K2NaLiTeSe [I212121] by r²SCAN -> heat of formation -1.26 eV atom⁻¹